DFT results

[r2SCAN] Ni4Mg3P4 (Immm, #71), interstitial He: binding energy of a single interstitial He atom = -2.46 eV, ΔV on adding one He atom = 7.7 Å³, change in total magnetization of the cell upon insertion of one He atom = 0.00 μB